Q: What does harmonic transition-state theory on optB88-vdW//rev-vdW-DF2 give for the reaction SiOC(CF3)(CHC(CF3)(O))* → hfac* + Si* on Ir(100) (hfac: hexafluoroacetylacetonate) (remark: the same calculation in rev-vdW-DF2 missed its lab check on barriers)?
A: The log10 of the forward rate constant in s⁻¹ (200 °C) is 8.9, the log10 of the forward rate constant in s⁻¹ (300 °C) is 9.7, the log10 of the forward rate constant in s⁻¹ (400 °C) is 10.2 and the log10 of the backward rate constant in s⁻¹ (300 °C, per site at unit coverages) is 5.1.

Task: estimate the r²SCAN result for the In_Hf defect in ordered Hf₀.₅Zr₀.₅O₂ [No. 65].
Answer: distance from the In atom to its nearest neighbour, O (charge +1) 2.08 Å and displacement of the In atom from the lattice site (charge +1) 0.19 Å

Task: estimate the optB88-vdW//rev-vdW-DF2 result for the reaction Rh(CH2CHCHCH2)(Cp)* → Rh(cyclo[CCHCHCHCH])(CH2CHCHCH2)* + H* on Rh(211) precovered with 11.2 H per nm² (1.78 nm² cell) (remark: the same calculation in rev-vdW-DF2 missed its lab check on clean surfaces' barriers; it binds differently on the clean surface).
Answer: energy of the transition state less that on the clean surface, both relative to the gas 1.06 eV

Q: What does r2SCAN+rVV10 give for the etch reaction GaF3(s) + 2 HBr(g) → GaFBr2(g) + 2 HF(g) of GaF₃ bulk [R-3c]?
A: The overall reaction energy per atom removed is 1.84 eV.

Task: estimate the HSE06 on r2SCAN geometries result for an In atom (bonded to 6 O at 2.10 to 2.36 Å) in amorphous In₂O₃ (defect-free, quenched sample 5) (remark: such values missed their lab check, which had only other elements; a learned potential made the glass).
Answer: quadrupole coupling C_Q of ¹¹⁵In 268 MHz

Q: What does HSE give for the V_Si defect in sinoite (disilicon dinitride oxide) (in its lowest form at each charge) (remark: not checked against measurements)?
A: The relaxation volume (charge 0) is -10.2 Å³, the slope of the formation energy with tensile biaxial strain in the (001) plane (charge 0) is 349 meV/% and the slope of the formation energy with tensile strain under uniaxial stress along [100] (charge 0) is -4 meV/%.

Task: estimate the harmonic transition-state theory on RPBE//rev-vdW-DF2 result for the reaction Al(C2H5)3* → Al(C2H5)2* + C2H5* on Al-terminated Al3Ta(110) precovered with 7.2 Cl per nm² (1.4 nm² cell) (remark: the barrier may be far too high, as the path may not begin at the reactant's lowest pose; the surface itself rearranges; counts from the reactant's rearranged layer; the top may be too high, as its layer is in a higher form than the reactant's; may include a further rebuilding of the surface; any barrier to entering the layer is left out; may be too fast, as any rise to the separated fragments isn't counted).
Answer: log10 of the reaction probability per collision from the gas (300 °C, if the layer doesn't block it) -14.2

Q: What does r2SCAN+rVV10 on rescaled rev-vdW-DF2 geometries give for Si-terminated PtSi(011) with subsurface interstitial H (axes b < a < c, the most weakly bound atom of an adsorbed layer of 10.1 H atoms/nm² (8 per cell), with the others left on the surface, most stable site up to 2.37 Å deep) (remark: the same calculation in rev-vdW-DF2 missed its lab check on pure metals; reference state: metastable, as a structure with two adatoms bonded lies lower)?
A: The energy relative to H on the surface is 1.18 eV.

Q: What does r²SCAN give for arsenic vacancy near the HfO₂/GaAs(110) interface (5.0 Å into the GaAs from interface 1, the upper (110) face of GaAs against HfO2, at a site bonded to 4 Ga) (remark: one site in one model; the defect moves or rebonds away from this site; the same calculation in HSE06 missed its lab check)?
A: The transition level above valence band of GaAs (-1/-3) is 0.65 eV.

Task: estimate the LAK with a full core hole on r2SCAN geometries result for an O atom (of a hydroxyl; neighbours Zn at 2.05 Å (which has 5 O), In at 2.26 Å (6 O), In at 2.27 Å (6 O); H at 0.968 Å; 0.97 Å from the defect) at interstitial H (charge +1; as a hydroxyl; nearest metals Zn at 2.5 Å, In at 2.7 Å, In at 2.8 Å, In at 2.8 Å and In at 3.4 Å) in In-Ga-Zn oxide (amorphous, 10:1:1 metal atomic ratio) (remark: such values missed their lab check; a learned potential made the glass).
Answer: shift of the onset of the O K-edge absorption (relative to the same atom without the defect) 1.84 eV and shift of the centroid of the O K-edge absorption (relative to the same atom without the defect) 0.95 eV

Task: estimate the harmonic transition-state theory on optB88-vdW//rev-vdW-DF2 result for the reaction of adsorbed NiCl₂ with adsorbed BH₂ to form adsorbed NiCl and BH₂Cl on Ni(111) (remark: the same calculation in rev-vdW-DF2 missed its lab check on barriers; only an estimate, as no saddle converged).
Answer: log10 of the forward rate constant in s⁻¹ (200 °C, per site at unit coverages) 6.7, log10 of the forward rate constant in s⁻¹ (300 °C, per site at unit coverages) 7.6, log10 of the forward rate constant in s⁻¹ (400 °C, per site at unit coverages) 8.3 and log10 of the backward rate constant in s⁻¹ (300 °C, per site at unit coverages) 12.6

Task: estimate the transition-state theory on HSE06-D3(BJ)//r2SCAN+rVV10 result for the reaction O-WF4(OH)* + H2O → O-WF3(OH)2* + HF (co-reactant's ligand exchange; following O-H* + WF6 → O-WF5* + HF and then O-WF5* + H2O → O-WF4(OH)* + HF; the grafted W is bonded to one O of the surface) on (101) surface of α-cristobalite SiO₂ with 4.9 Q³ silanols per nm² (1.63 nm² cell) (remark: r2SCAN+rVV10 missed its lab check on barriers).
Answer: log10 of the rate constant of crossing the barrier in s⁻¹ (from the adsorbed state, 300 °C) 0.9 and log10 of the rate constant of crossing the barrier in s⁻¹ (from the adsorbed state, 400 °C) 2.6

Task: estimate the HSE result for an added F atom (bonded to 2 Al at 1.89 to 1.91 Å with an angle of 135°; 0.7 Å into the amorphous Al2O3 from the interface) at an O vacancy with added F (charge +1; 0.7 Å into the amorphous Al2O3 from the interface) in a stack of a-Al₂O₃ on a-InGaZnO₄ (remark: one small model of the interface; includes a wider rearrangement of the stack).
Answer: intrinsic-atomic-orbital (IAO) charge of F (ground state) -0.50 e

Task: estimate the r²SCAN result for a Zn atom (bonded to 3 O; to 4 O without the defect; 1.47 Å from the defect) at an O vacancy with one H 3.0 Å away (charge -1; as H on metal; the missing O was bonded to 1 In and 3 Zn; the metals nearest to the vacant site are Zn at 1.4 Å, Zn at 1.5 Å, In at 2.1 Å, Zn at 2.5 Å and Zn at 3.2 Å) in amorphous In-Zn oxide (In:Zn = 1:3) (remark: such values missed their lab check; a learned potential made the glass; it may ionize in a larger cell; metals trap two of the electrons, and in HSE06 such forms are almost never as stable as charge +1).
Answer: quadrupole coupling C_Q of ⁶⁷Zn 13.8 MHz and field-gradient asymmetry η 0.34

Q: What does HSE06 on r2SCAN geometries give for N-site P at an a-type TED in aluminum nitride (AlN) [No. 186] (Burgers vector 1/3⟨11-20⟩, line along [0001], glide plane (1-100), core structure: 4 ring, one defect per 10.0 Å of line) (remark: the same calculation in r2SCAN missed its lab check in Si; the clean core has a lower form, which was corrected for; the core shifts or is rebuilt, so it depends on the defects' spacing)?
A: The binding energy to the dislocation (positive if they attract, charge 0) is 3.82 eV.

Q: What does ωB97M-V//ωB97X-D3(BJ) give for gaseous V(SMe)3 (name: tris(methanethiolato)vanadium) (remark: not checked against measurements)?
A: The adiabatic electron affinity (the anion is rearranged) is 2.01 eV.